Simulation summary

Crystal  Symmetry  Case  Theory  Remark  Result
PbO  -  sheet, on the lattice of SnO  GLLB-SC  doubtful  hole mass (harmonic mean over directions) 2.960 m_e
ScInTe3  P3m1  -  PBE+D3(BJ)  doubtful: the gap is so narrow that the bands may be inverted  hole mass (harmonic mean over directions) 0.616 m_e
Cs2Cu2TiSe4  P42/mcm  under 0.5 GPa  DFT (PBE)  doubtful  hole mass (harmonic mean over directions) 1.191 m_e
ordered GeS0.25Se0.75  Pmc21  ε_[100] = -2%, uniaxial  DFT-LDA  -  hole mass (harmonic mean over directions) 0.362 m_e
LaYTa2O8  C2  -  DFT (PBEsol)  -  hole mass (harmonic mean over directions) 2.002 m_e; shear modulus (Hill average) 68.45 GPa; Young's modulus (Hill average) 178.6 GPa; Poisson's ratio (Hill average) 0.305; longitudinal speed of sound in a polycrystal 5.603 km/s
ScIn2N3  P3m1  -  DFT (PBEsol)  doubtful  hole mass (harmonic mean over directions) 0.710 m_e
ordered Ge0.75Si0.25O2  Cmmm  -  r2SCAN meta-GGA  -  hole mass (harmonic mean over directions) 1.288 m_e
HfZrGe2O8  I-4  (001) in-plane biaxial strain of +1.6%, no out-of-plane cell relaxation  DFT (PBEsol)  doubtful  hole mass (harmonic mean over directions) 4.938 m_e